{"compound": "LaSc₃S₆", "space_group": "P2₁/m", "method": "HSE06 hybrid DFT", "remark": "with a line 86% as strong at 253 cm⁻¹", "frequency of the strongest infrared line in HSE06 [cm⁻¹]": 264}
{"compound": "SrLaMnSbO₆", "space_group": "Pc", "method": "HSE06 hybrid DFT", "remark": "with a line 99% as strong at 342 cm⁻¹", "frequency of the strongest infrared line in HSE06 [cm⁻¹]": 367}
{"compound": "CuZn2TeO6", "space_group": "Ibca", "method": "HSE06 hybrid DFT", "remark": "with a line 96% as strong at 412 cm⁻¹", "frequency of the strongest infrared line in HSE06 [cm⁻¹]": 670}
{"compound": "BaCaSn", "space_group": "Pnma", "method": "HSE06 hybrid DFT", "remark": "with a line 91% as strong at 159 cm⁻¹", "frequency of the strongest infrared line in HSE06 [cm⁻¹]": 76}
{"compound": "NaSnI₃", "space_group": "Cmc2₁", "method": "HSE06+D3", "remark": "with a line 89% as strong at 118 cm⁻¹", "frequency of the strongest infrared line in HSE06 [cm⁻¹]": 85}
{"compound": "Li₂BaSnTe₄", "space_group": "I4̄2m", "method": "HSE06 hybrid DFT", "remark": "with a line 87% as strong at 280 cm⁻¹", "frequency of the strongest infrared line in HSE06 [cm⁻¹]": 268}
{"compound": "Ca₂V₃O₈", "space_group": "C2/m", "method": "HSE06 hybrid DFT", "remark": "with a line 92% as strong at 204 cm⁻¹", "frequency of the strongest infrared line in HSE06 [cm⁻¹]": 569}
{"compound": "melilite-type Ba₂CoSi₂O₇", "method": "HSE06 hybrid DFT", "remark": "with a line 90% as strong at 979 cm⁻¹", "frequency of the strongest infrared line in HSE06 [cm⁻¹]": 884}